| compound | space group | case | theory | remark | result |
|---|---|---|---|---|---|
| zinc-blende BP | F-43m | Sb on the B site, charge +1, 1 unpaired electron, no free-carrier scattering, 1e20 defects/cm³ | PBEsol (partly with r²SCAN force constants) + T-matrix and Boltzmann transport | the same calculation in r2SCAN missed its lab check on dopants that give free carriers; leaves out scattering by the defect's spin or reorientation; from a small supercell, whose images affect the defect strongly | κL at 200 K 183 W/m-K; κL at 400 K 110 W/m-K; κL at 600 K 84.5 W/m-K |
| melt-quenched amorphous InGaZnO4 (quench rate 270 K/ps) | - | In atom (bonded to 5 O; 3.93 Å from the defect) at an O vacancy (charge +2; the missing O was bonded to 1 In, 1 Ga and 1 Zn; nearest metals Ga at 1.7 Å, Zn at 2.4 Å, In at 2.9 Å, Zn at 3.1 Å and In at 3.6 Å) | r2SCAN | not checked against measurements; a learned potential made the glass; the structure isn't a minimum in HSE06; without the cell's charged background, about 0.2 eV higher per unit of positive charge; with the core hole its sign may differ | initial-state indium 1s core-electron binding energy minus its mean value in the film without defects 0.07 eV; initial-state In 1s core-level shift (CLS) from the same atom's binding energy in the pristine structure 0.48 eV |